{"compound": "manganic fluoride", "space_group": "C2/c, monoclinic", "system": "transition: Curie", "method": "r2SCAN+U fit to orders, Monte Carlo", "Curie temperature by the fit to orders [K]": 144}